Calculated properties

In-Ga-Zn oxide (amorphous, 10:1:1 metal atomic ratio), In atom (bonded to 6 O; 3.32 Å from the defect) at interstitial H (charge -1; as a hydroxyl; nearest metals Zn at 2.5 Å, In at 2.6 Å, In at 2.6 Å, In at 3.0 Å and In at 3.3 Å) / LAK on r2SCAN geometries (remark: such values missed their lab check, which had only other elements; a learned potential made the glass; it may ionize in a larger cell; metals trap two of the electrons, and in HSE06 such forms are almost never as stable as charge +1; the sign means little, as η is near 1) / C_Q (e²qQ/h) of ¹¹⁵In: 195 MHz
NH$_3$ + Cl → NH$_2$ + HCl reaction with all species adsorbed on Ni/Si-terminated NiSi(111) / harmonic transition-state theory on r2SCAN+rVV10//rev-vdW-DF2 (remark: the same calculation in rev-vdW-DF2 missed its lab check on barriers) / log10 of the forward rate constant in site⁻¹ s⁻¹ at 200 °C and unit coverages: -1.6 / log10 of the forward rate constant in site⁻¹ s⁻¹ at 300 °C and unit coverages: 1.2 / log10 of the forward rate constant in site⁻¹ s⁻¹ at 400 °C and unit coverages: 3.2 / log10 of the backward rate constant in site⁻¹ s⁻¹ at 300 °C and unit coverages: 12.3